Calculated properties

With r2SCAN, we obtain for Ge₄Lu₄Ni₂Pb (C2/m, monoclinic) an atomic volume of 19 A^3/atom.

With HSE06, we obtain for Nd₂O₇Ti₂ pyrochlore (remark: 4f levels left out) a calculated band-gap energy of 4.5 eV.

With G₀W₀@r2SCAN, we obtain for O₄ScTa (P2₁/c, monoclinic) (start: r²SCAN) a G0W0-corrected r2SCAN minimum direct band gap of 5.94 eV and a difference between the direct and fundamental band gaps (G0W0 from r2SCAN) of 0.00 eV.

With r2SCAN (on a learned potential's structures, which DFT didn't relax again where its forces were small, with any size correction from that potential's own relaxations), we obtain for ScVO4 (Cmcm) (ion: Cu, by: interstitial, directions: 1) an interstitial Cu migration barrier along the lowest-energy path of 1.262 eV.

With r2SCAN, we obtain for GeIrSe (P21) a ρ of 10.55 g/cc, an energy relative to the most stable decomposition products of 42 meV per atom and an E_coh per atom of 4.96 eV atom⁻¹.

Calculations on IrSeSn (P2₁/c, monoclinic) (temperature: 300) with Boltzmann equation in r2SCAN+rVV10 yield a Tr(κL)/3 at 300 K from DFT (r2SCAN) and the Boltzmann transport equation of 15.56 W m-1 K-1, a lowest directional κL at 300 K (r2SCAN, phonon BTE) of 15.23 W m-1 K-1, a ratio of largest to smallest principal lattice thermal conductivity at 300 K from the phonon Boltzmann equation at the r²SCAN level of 1.03, an average phonon linewidth-to-frequency ratio at 300 K from the Boltzmann transport equation with r2SCAN of 0.40 % and a fractional contribution of intermode tunnelling to κph at T = 300 K from the phonon Boltzmann equation in r2SCAN of 1.00 %.

Calculations on Cu₈In₇Mg₁₆PtSe₃₂ (P1, triclinic) with r2SCAN+rVV10 yield a bulk modulus of 55 GPa.

With r2SCAN+rVV10, we obtain for a (110)-oriented surface of AsIn₂Se (P4/mmm, tetragonal) a work function of 4.2 eV.

With r2SCAN, we obtain for a v_{Li}× center in In₂IrLi (Fm3̄m, cubic) a vacancy-induced change in total magnetic moment of 0.00 μ_B.

With r2SCAN, we obtain for CdO₅Sr₄ (I4/m, tetragonal) a ρ of 5.54 g/cc, an energy relative to the most stable decomposition products of 19 meV per atom and an E_coh per atom of 4.86 eV atom⁻¹.

Calculations on CN₄Zr₅ (R3̄m, rhombohedral) with PBEsol yield a bulk modulus of 262 GPa.

Calculations on a (110)-oriented surface of GeRhTi (Ima2, orthorhombic) with r2SCAN yield an E_surf of 1.8 J m-2.